First-principles data

a mean-field microkinetic model on optB88-vdW//rev-vdW-DF2 (worse than guessing on published processes) predicts that thermal ALD of NiAl on Al/Ni-terminated NiAl(110) from NiCp(NO), then Al(N(CH3)2)3, then H2 (doses: 10 Pa for 2 s then 100 Pa for 10 s then 100 Pa for 10 s, with 5 s purges) (remark: this model missed its lab check; the model has no sink for the precursor's carbon, so any that stays limits growth; saturation is unsure, as dense layers rebuild the surface; no growth of NiAl, with solid Al2O3 favoured; that may be false, as this functional puts deposition too far uphill; the co-reactant alone keeps depositing its own metal) has a net Al growth per cycle (200 °C) of 0.00 atoms/nm² and a net Ni growth per cycle (200 °C) of 0.00 atoms/nm².

PW6B95-D3(BJ)//ωB97X-D3(BJ) predicts that the homogeneous gas-phase silylation step RuCl4 + Si2H6 → Ru(SiH3)Cl3 + SiH3Cl (remark: not checked against measurements; a ground state's spin is unsure; a species has a lower, rearranged form) has a reaction enthalpy at 298 K of -127.6 kJ/mol.

transition-state theory on RPBE//r2SCAN+rVV10 gives the reaction HfCl3* → HfCl2* + Cl* (further dissociation; following HfCl4 → HfCl3* + Cl*; the grafted Hf is bonded to two O of the surface) on bare monoclinic HfO2(-111) (A = 1.31 nm² per surface cell) (remark: not checked against measurements) a log10 of the rate constant of crossing the barrier in s⁻¹ (from the start of the path, 100 °C) of 3.8, a log10 of the rate constant of crossing the barrier in s⁻¹ (from the start of the path, 200 °C) of 5.6, a log10 of the rate constant of crossing the barrier in s⁻¹ (from the start of the path, 300 °C) of 6.7 and a log10 of the rate constant of crossing the barrier in s⁻¹ (from the start of the path, 400 °C) of 7.5.

PBEsol predicts that delta-tantalum mononitride (space group Fm-3m, cubic) (remark: not checked against measurements; the phonons aren't converged; the lattice has imaginary phonons at 295 K in one or more functionals) has a product ρλ of resistivity and mean free path (constant mean free path) of 4.59 ×10⁻¹⁶ Ω m².

r2SCAN predicts that an O atom (bonded to 2 In and 2 Ga; 3.51 Å from the defect) at interstitial H (charge +1; as a hydroxyl; nearest metals In at 2.5 Å, Ga at 2.7 Å, In at 2.7 Å, In at 2.9 Å and Ga at 2.9 Å) in amorphous In-Ga-Zn oxide (In:Ga:Zn = 2:1:2) (remark: not checked against measurements; a learned potential made the glass; without the cell's charged background, about 0.2 eV higher per unit of positive charge; with the core hole its sign may differ) has an initial-state O 1s binding-energy shift (relative to its element's mean in the defect-free film) of 0.33 eV and an initial-state O 1s binding-energy shift (relative to the same atom without the defect) of 0.21 eV.

rev-vdW-DF2 predicts that one antimony atom incorporated on the nickel sublattice of NiSi2 at 0.7 Å below the silicon-terminated (111) face (Sb shifts off the site during geometry optimization) has a height of Sb above the clean surface's top atoms of 1.66 Å, a displacement of Sb from the lattice site of 2.37 Å, a distance from Sb to the nearest Si of 2.70 Å, a Bader charge of Sb of 0.07 e and a largest displacement of a host atom of 0.12 Å.

rev-vdW-DF2 gives N2H4* → 2 NH2* on Ru(0001) (remark: this method missed its lab check) an activation barrier from the adsorbed reactant of 0.31 eV and an energy of the transition state relative to the gas-phase reactant of -1.43 eV.

r2SCAN+rVV10 on r2SCAN geometries gives an extra La atom in amorphous SiBCN with 8% H (mean over cells' lowest sites) (remark: not checked against measurements; the glass is a bond-switching model; the guest binds to a flaw of the glass in some cells; a charge between them is left out, as it didn't stay on the guest) a transition level above valence band (+3/+1) of 0.53 eV.

PBEsol ΔSCF on HSE06 geometries gives an O atom (bonded to 3 Hf at 2.04 to 2.16 Å; 1.8 Å from the defect's centre; 3.4 Å into the amorphous HfO2 from the interface) at an O vacancy (charge +2; 2.7 Å into the amorphous HfO2 from the interface) in a stack of amorphous HfO2 on amorphous SiO2 (remark: atoms' shifts narrowly missed their lab check; one small model of the interface; includes a wider rearrangement of the stack) a core-level O 1s binding-energy shift (relative to the same atom without the defect) of 0.75 eV, an initial-state part of the O 1s shift (relative to the same atom without the defect) of 0.87 eV and a final-state (screening) part of the O 1s shift (relative to the same atom without the defect) of -0.12 eV.

transition-state theory on optB88-vdW//r2SCAN+rVV10 (no better than guessing on published processes) gives the initial uptake of bis(cyclopentadienyl)ruthenium after the inhibitor aniline (100 Pa; a layer with a one-molecule gap in each cell wherever it stays) on bare TiN(100) vs. amorphous SiO2 (4.1 OH nm⁻²) (10 Pa precursor partial pressure) (remark: r2SCAN+rVV10 missed its lab check on sticking probabilities; first steps on ideal surfaces, not a film's selectivity; one patch of a glass that a learned potential made; the limits are for a further step that takes 1 s or no time; the slab has a lower form; this approach missed its lab check on selectivity; uptake on TiN(100) is rough) a lower limit of log10 of the uptake rate on TiN(100) over that on SiO2 (250 °C) of 10.5 and a upper limit of log10 of the uptake rate on TiN(100) over that on SiO2 (250 °C) of 11.6.

HSE06 gives Zn on Al's site in alpha-Al2O3 (space group R-3c) (charge 0, spin 1/2, about C1 symmetry, nucleus: O with 3 Al at 1.85 to 1.94 Å and 1 Zn at 2.11 Å, 2.6 Å from the atom with the most spin) a principal ¹⁷O hyperfine value (smallest in size) of 4.15 MHz, a principal ¹⁷O hyperfine value (middle in size) of 4.23 MHz, a principal ¹⁷O hyperfine value (largest in size) of -43.4 MHz and a core-polarization part of the isotropic ¹⁷O hyperfine coupling of 13.0 MHz.

PBE0-D3(BJ)//ωB97X-D3(BJ) predicts that the vapor-phase elimination of atomic I from IrI2 to give IrI (remark: not checked against measurements; includes a large, rough spin-orbit shift) has a bond dissociation energy at 0 K of 2.89 eV.

harmonic transition-state theory on RPBE//rev-vdW-DF2 predicts that *WOI4 → *WOI3 + *I over W(110) (remark: a reactant or product has no intact minimum) has a log10 of the backward rate constant in s⁻¹ (300 °C, per site at unit coverages) of 5.7.

PBEsol gives Sn-alloyed anatase TiO2 with 6 Sn on the Ti sublattice per 8 formula units (one quasi-random arrangement, no external stress, C2/m space group, axes of the anatase parent cell with a ≤ b, single-domain fixed-cell response at 0 K) (remark: the same calculation in r2SCAN+rVV10 missed its lab check) a permittivity between fields of ±1 MV/cm (along b) of 15.5, a polarization induced by 1 MV/cm (along b) of 1.28 μC/cm² and an energy density stored at 1 MV/cm (along b) of 0.64 J/cm³.

HSE06 predicts that wurtzite AlN with Er on 16.7% of the cation sites (stress-free, one quasi-random Al40Er8N48 cell, single domain) (remark: the same calculation in r2SCAN+rVV10 missed its lab check) has a piezoelectric constant d33 of 9.6 pm/V, a piezoelectric constant d31 of -4.1 pm/V, a piezoelectric constant d15 of -3.5 pm/V and a piezoelectric constant d33,f of a clamped film (along c) of 6.27 pm/V.

PW6B95-D3(BJ)//ωB97X-D3(BJ) predicts that the gas-phase abstraction Ru(EtCp)(dmpd) + H → Ru(cyclo[C(CHCH3)CHCHCHCH])(dmpd) + H2 (dmpd: 2,4-dimethylpentadienyl) (remark: the same calculation in ωB97M-V missed its lab check on activation energies) has an activation enthalpy at 298 K (from separated reactants, doublet path) of 11.9 kJ/mol.